Simulation summary

Formula & Space group & Case & Functional & Remark & Formation enthalpy [eV per atom] & experimental value \\
\hline
Li₂AgAsSe₃S & Cm & - & WC & doubtful: it includes the strain energy of another functional's geometry & -0.5 & - \\
Sr2PbGe2 & Cmmm & - & DFT-r2SCAN & - & -0.6 & - \\
CdGe₂O₅ & P-1 & - & SOGGA & doubtful: it includes the strain energy of another functional's geometry & -1.6 & - \\
monoclinic Y₂O₃ & C2/m & - & TM & doubtful: it includes the strain energy of another functional's geometry & -3.7 & Y2O3 (C-type, Ia-3): formation enthalpy = -1905 kJ/mol \\
Mg₃Zn₅S₃O₂SeTe₂ & Pmm2 & - & DFT-HSE06 & doubtful: it includes the strain energy of another functional's geometry & -1.1 & - \\
Ba2Sc2CuAgSe6 & Pm & - & SCAN+rVV10 & doubtful: it includes the strain energy of another functional's geometry & -1.7 & - \\
Ta₃NbNi₁₆Al₄ & P-43m & - & DFT-PBEsol & - & -0.3 & - \\
Sr₃PbZr₄Se₁₂ & Pm & - & DFT-PBEsol & - & -1.5 & - \\
MgGa & P-6m2 & - & r2SCAN+SOC & - & -0.1 & MgGa (I41/a): formation enthalpy = -0.13474 eV/atom (referred to solid Mg and solid Ga) \\
Mg₂Pd₃Zn₄ & C2/m & - & optB88-vdW & doubtful: it includes the strain energy of another functional's geometry & -0.5 & - \\
Mg3Sn5O8 & P4mm & - & DFT (LDA) & doubtful: it includes the strain energy of another functional's geometry & -1.9 & - \\
Na₃LiS₄ & C222 & - & DFT-HSE06 & doubtful: it includes the strain energy of another functional's geometry & -0.9 & - \\
Ta2PdAl3 & P63/mmc & - & DFT-HSE06 & doubtful: it includes the strain energy of another functional's geometry & -0.6 & - \\
HfZrCoSi2 & C2/m & - & DFT-PBEsol & - & -1.0 & - \\
Sr₃Mg₂Au₃Sn & Amm2 & - & N12 & doubtful: it includes the strain energy of another functional's geometry & -0.5 & - \\
SrLa2Mg3Pd6Hg3 & F222 & - & mBEEF & doubtful: it includes the strain energy of another functional's geometry & -0.7 & - \\
Bi₂Sb₂Ga₂Te₉ & C2/m & - & SG4 & doubtful: it includes the strain energy of another functional's geometry & -0.1 & - \\
AgCuAl2Se4 & Amm2 & - & PET-MAD-S 1.6 (machine-learned potential) & - & -0.7 & - \\
Ga5P2As3 & Imm2 & - & r2SCAN+D3(BJ) & doubtful: it includes the strain energy of another functional's geometry & -0.5 & - \\
In₂GaNSb₂ & P3m1 & - & DFT-r2SCAN & - & 0.1 & - \\
TaWS4 & Pmmn & sheet, 1 layer & rev-vdW-DF2 & doubtful: it includes the strain energy of another functional's geometry & -1.0 & - \\
BiAlO₃ & Pcca & - & mBEEF & doubtful: it includes the strain energy of another functional's geometry & -2.3 & - \\
Co₃IrAl₂Ga₂ & Pmmm & - & DFT-HSE06 & doubtful & -0.5 & - \\
Mg₃Y₃PtSi₂ & P-62m & - & DFT-HSE06 & doubtful: it includes the strain energy of another functional's geometry & -0.9 & - \\